First-principles data

crystal; system; functional; remark; NQCC C_Q for ¹⁷O [MHz]
amorphous In-Ga-Zn-O (In:Ga:Zn = 2:1:1); "O atom (bonded to 1 In and 2 Zn; 2.63 Å from the defect) at an O vacancy (charge 0; the missing O was bonded to 3 In and 1 Zn; nearest metals Zn at 1.5 Å, In at 2.1 Å, In at 2.1 Å, In at 2.6 Å and In at 3.5 Å)"; LAK on r²SCAN geometries; "such values missed their lab check; a learned potential made the glass; it may ionize in a larger cell"; 3.00